Computed values

At the PET-OMat-S (machine-learned potential) level, BeCu2SiTe4 in I-4 shows an E_form of -0.16 eV per atom. According to RPA@r2SCAN, HfZrCu2 in P4mm has an E_form of -0.15 eV per atom.